| Crystal | Space group | Functional | Remark | Bulk over shear modulus | Longitudinal sound speed [km/s] | Transverse sound speed [km/s] | Mean sound speed [km/s] | Debye temperature [K] | Minimum lattice thermal conductivity [W/(m K)] |
|---|---|---|---|---|---|---|---|---|---|
| triclinic C₉H₁₀NO₁₂Tb | P1̄, no. 2 | r²SCAN+rVV10 | - | 2.26 | 4.30 | 2.27 | 2.54 | 353 | 1.1 |
| Mg5AgAu4 | P4/mmm | r2SCAN meta-GGA | metallic, and in good metals electrons carry most of the heat | 2.61 | 3.71 | 1.87 | 2.09 | 240 | 0.61 |
| tetragonal SrZn₂P₂ | I4/mmm, no. 139 | r2SCAN meta-GGA | - | 2.82 | 4.47 | 2.19 | 2.46 | 270 | 0.67 |
| TaCoNiRu | Pmmm | r2SCAN meta-GGA | metallic, and in good metals electrons carry most of the heat | 2.02 | 5.56 | 3.03 | 3.38 | 429 | 1.2 |
| orthorhombic Mn₃SiO₄F₂ | Pnma, no. 62 | r²SCAN+U | - | 2.75 | 6.54 | 3.23 | 3.63 | 471 | 1.4 |
| tetragonal AgGaSnTe₄ | I4̄, no. 82 | r²SCAN+rVV10 | - | 1.98 | 2.96 | 1.62 | 1.81 | 168 | 0.34 |
| SrCaLaSbO6 | Pc | r2SCAN meta-GGA | - | 2.00 | 6.21 | 3.40 | 3.79 | 467 | 1.2 |
| monoclinic FeNi₄Cu₂ | C2/m, no. 12 | r2SCAN meta-GGA | metallic, and in good metals electrons carry most of the heat | 2.44 | 5.78 | 2.97 | 3.33 | 446 | 1.3 |
| tetragonal Mg₃NiAu₄ | P4/mmm, no. 123 | r2SCAN meta-GGA | metallic, and in good metals electrons carry most of the heat | 3.59 | 3.56 | 1.61 | 1.81 | 212 | 0.58 |
| orthorhombic La₃SiSb | Cmmm, no. 65 | r²SCAN+rVV10 | metallic, and in good metals electrons carry most of the heat | 1.84 | 4.01 | 2.25 | 2.51 | 238 | 0.48 |
| hexagonal NiGa | P6/mmm, no. 191 | r2SCAN meta-GGA | metallic, and in good metals electrons carry most of the heat | 1.79 | 5.77 | 3.26 | 3.63 | 450 | 1.2 |
| tetragonal SrMgAgGe₂ | I4̄m2, no. 119 | r2SCAN meta-GGA | metallic, and in good metals electrons carry most of the heat | 1.45 | 4.55 | 2.73 | 3.02 | 320 | 0.71 |